Calculated properties

Cd$_2$PbSTe$_2$ (#156) by HSE06 -> E$_f$ -0.50 eV atom⁻¹
Rh$_3$Y$_2$Ge (#166) by PBEsol -> E$_f$ -0.90 eV atom⁻¹
RuCoNbSi$_2$ (#119) by HSE06 (remark: doubtful: the cells may be in different spin or electronic states, so their differences needn't come from the stated change) -> E$_f$ -0.46 eV atom⁻¹
Zn$_5$Cd$_2$BeSe$_8$ (#160) by MACE-MPA-0 (machine-learned potential) -> E$_f$ -0.67 eV atom⁻¹